DFT results

Crystal & Space group & Functional & Result \\
\hline
Ru3Ta2Mg & #123 & DFT-r2SCAN & ρλ along the worst axis 198 ×10⁻¹⁶ Ω m² \\
Fe5VHf2B2 & #127 & DFT-r2SCAN & ρλ along the worst axis 30.1 ×10⁻¹⁶ Ω m²; spin polarization P of the electric current -5 % \\